Computed values

| Compound | Case | Theory | Remark | Segregation energy relative to a substitutional site in bulk Rh (negative = favorable segregation) [eV] |
|---|---|---|---|---|
| Zr at the coincidence interface of Rh(111) with Ti-terminated TiN(111) | substituting on the most open Rh site, one solute atom per 1.00 nm², matched at 16:13 surface cells, rotated by 13.9°, TiN strained by -0.4% and -0.4% | DFT (r2SCAN) | not checked against measurements; an idealized interface, with no sites tried inside the TiN | 1.73 |